We ran ωB97X-D3(BJ) on the reactant complex of the gas-phase reaction HF + Si(OH)3(Si(OH)3) → SiH(OH)3 + SiF(OH)3 (singlet; second reactant: a molecular model of an oxygen vacancy, which is an Si-Si bond; surface modeled: silica) and found that its entropy at 298 K and 1 bar relative to the separated reactants is -132.0 J/(mol K), its H-O distance (additional bond between the two reactants) is 1.58 Å, its H-O Mayer bond order (additional bond between the two reactants) is 0.12 and its total Hirshfeld charge on the first reactant's atoms is -0.07 e.